Computed values

1. Mg15Sc [P-6m2], Li substituting for Mg (site 3 of 5), 1 in 45: DFT-PBEsol substitution energy 0.05 eV
2. Y2Ir3AuSi4 [C222], neutral Au vacancy, 40-atom cell: DFT-PBEsol average nearest-neighbor outward relaxation at the defect site -0.211 Å, displacement d_max of the most displaced host atom 0.219 Å
3. Mg₄YPt₅ [P4/mmm], V_Pt (q = 0) center (site 1 of 3), 40 atoms per supercell, pure elements as reference: PET-OMAD-S (machine-learned potential) defect formation enthalpy ΔHf 1.66 eV
4. Mo₃S₂SeTe₃ [Cm], two-dimensional crystal, thickness 1 layer: optB86b-vdW (remark: doubtful) ionization energy 5.55 eV
5. ordered HfS₀.₅Se₁.₅ [Pmn2₁]: r²SCAN+D3(BJ) V/N 24.9 A^3/atom
6. YNiSn [P31m]: DFT-PBEsol D(E) averaged from about 0.4 eV below to about 0.4 eV above EF 0.439 states/eV per atom
7. LiCrGe2O6 [C2/c], (001) surface, 10.2 Å film: PET-OMat-S (machine-learned potential) E_surf 1.06 J m-2
8. In₂Ga₂PSb₃ [P3m1], In_Ga (q = 0) center (next to 1 P and 3 Sb), 32 atoms per supercell, pure elements as reference: DFT-r2SCAN defect formation enthalpy ΔHf 0.15 eV